formula & space group & case & theory & remark & result \\
\hline
the first transition state in the aqueous cleavage of the Si-N bond of Si(OH)3-NH2 (a cluster model of silicon nitride) by H3PO4 & - & 2 further explicit waters, etchant at 1 mol/L, associative path; at this point: Si-O forms & ωB97M-V/SMD//B3LYP-D4 & - & Wiberg index of the scissile Si–N bond to the leaving group 0.53; net atomic charge of the silicon centre from intrinsic atomic orbitals 1.91 e; IAO-derived partial atomic charge on the N being displaced -0.78 e; Wiberg bond index (WBI) for the incipient Si–O bond 0.09 \\
otherwise H-terminated Ge(001)-2×1 with −1.5% in-plane strain & - & reaction Cl* + H* → HCl(g) (recombinative desorption; both atoms leave one Ge atom) with both atoms from the first of two neighbouring top atoms that aren't dimerised (GeH-Cl and GeH-H), cell cross-section 2.48 nm² parallel to the surface & RPBE//r²SCAN+rVV10 & r2SCAN+rVV10 missed its lab check on barriers & forward activation energy 1.59 eV; reverse activation barrier measured from the adsorbed final state 0.83 eV \\
one indium atom incorporated on the cobalt sublattice of CoSi$_2$ at 0.7 Å below the silicon-terminated (111) face & - & In displaced from the lattice site after relaxation & BEEF-vdW on rescaled rev-vdW-DF2 geometries & the same calculation in rev-vdW-DF2 missed its lab check on pure metals; the thin clean slab is slightly more stable with its upper planes slid & energy to replace one cobalt atom with indium, referred to gaseous InH$_3$ less 3/2 H$_2$ and to ferromagnetic solid cobalt -0.75 eV \\
the reaction cyclo[BBB]* → BBB* on Ru(10-15) & - & - & r²SCAN+rVV10//rev-vdW-DF2 & the same calculation in rev-vdW-DF2 missed its lab check & barrier height from the adsorbed reactant to the transition state 0.28 eV \\
BH2 adsorbed on Mo(110) precovered with 10.7 O per nm² & - & 1.12 nm² cell & rev-vdW-DF2 & the layer rearranges into a higher form than its reference, and a lower one may exist; the layer has a lower arrangement that the search missed & nearest surface Mo distance from adsorbate B 2.14 Å; nearest surface Mo distance from adsorbate H 1.98 Å; maximum B-H bond length within the adsorbate 1.27 Å \\
WF$_6$ on the (100)-(2×1) face of diamond with one H per dimer atom & - & molecularly adsorbed at 0.99 per nm² & rev-vdW-DF2//r²SCAN+rVV10 & not checked against measurements; the gap nearly closes, so it's sensitive to the cell and method & E$_{ads}$ (negative for stable adsorption) -0.25 eV \\
D022 TaPd3 & I4/mmm & - & r²SCAN + Boltzmann transport & this method missed its lab check & electron mean free path in the a direction at 295 K, as the ρλ product over the electron-phonon resistivity 15.6 nm; phonon-limited electron mean free path at 295 K along the c axis, calculated as ρλ divided by the phonon-limited resistivity 14.5 nm; current-weighted electron mean free path along the a axis at 295 K 16.3 nm; λ$_e$ along c (current-weighted, T = 295 K) 16.2 nm \\
C$_2$H$_6$(ads) on Ni(111) & - & - & optB88-vdW//rev-vdW-DF2 & the same calculation in rev-vdW-DF2 missed its lab check & adsorption energy (negative values indicate binding) -0.30 eV; E$_f$ (vs. CH$_4$(g), H$_2$(g)) 0.41 eV \\
cubic ZrN & #225 & (100) cleavage, both surfaces Zr–N terminated, initial interplanar distance 2.29 Å at the cleavage plane & PBEsol on rescaled r²SCAN geometries & not checked against measurements & Griffith work of fracture after relaxation in a 1×1 in-plane cell (both fracture surfaces together) 3.26 J m⁻²; rigid decohesion energy (sum over both surfaces, no relaxation) 3.72 J m⁻²; σ$_{max}$ of the rigid traction–separation curve (estimated at the r²SCAN peak position) 30.9 GPa \\
InGaZnO4 & P2/m & interstitial N, Ga and Zn ordered in rows, charge +2, spin 1/2, about Cs symmetry, nucleus: In with 6 O at 2.10 to 2.39 Å, 3.07 Å from the atom with the most spin, mean of 2 alike & HSE & the isotropic part lacks core polarization & indium-115 isotropic HFC constant 50.3 MHz; anisotropic ¹¹⁵In hyperfine interaction constant b (A∥ = a + 2b) 3.15 MHz \\
tetragonal Mn-doped PbTiO$_3$ with the Mn_Ti–V_O pair sitting at its 180° (100) domain wall & - & with a and b clamped to SrTiO3, charge 0, defect at (0.5, 0.5, 0.5) and (0.5, 0.5, 0) of the non-polar parent's cell, one defect per 65 Å² of wall & PBEsol on r²SCAN+rVV10 geometries & not checked against measurements; the defect partly reverses its neighbours; the wall slides freely from some places; the wall is held partway through a step, so it depends on the defects' spacing & E$_b$ to the domain wall (positive if attractive) 0.094 eV \\
CuAl2 & I4/mcm & Rh migration by the vacancy mechanism, on Al's site, paired with a vacancy of Al & r²SCAN & not checked against measurements & solute–vacancy binding energy (positive = attractive) 0.15 eV \\